## MnNi₅Sb in P4/mmm, iron at the manganese position (FeMn), on 1 of 4 sublattice sites
PBEsol results
density of states N(E) averaged over approximately EF ± 0.4 eV: 0.872 states/eV per atom
DOS spin polarization near EF: 11.53 %
cell spin magnetic moment: 18.08 μ_B
largest local spin magnetic moment μ_spin: 3.199 μ_B

## Hf5Ge3 in P63/mcm, Zr substituting for Hf (15-fold site), 1 in 20
r2SCAN results
density of states N(E) averaged over approximately EF ± 0.4 eV: 0.461 states/eV per atom